Simulation summary

BLYP gives the (112̄0) surface of TaS [P6̄m2, no. 187] (4.9-Å-thick slab) (remark: doubtful) an average DOS within approximately ±0.2 eV of the Fermi level of 0.169 states/eV per atom.

DFT (LDA) gives HfSSe [P3m1, no. 156] a formation energy per atom of -1.52 eV per atom.

DFT-PBE gives a neutral Ni vacancy in RuNiAl2 [P4/mmm] (32-atom cell) a mean outward relaxation of the nearest neighbours around the defect of 0.002 Å and a maximum host-atom displacement of 0.048 Å.

DFT-HSE06 gives the (1 0 0) surface of ordered In₀.₂Ga₀.₈As [I4̄, no. 82] (9.1-Å-thick slab) an electron affinity (EA) of 3.93 eV.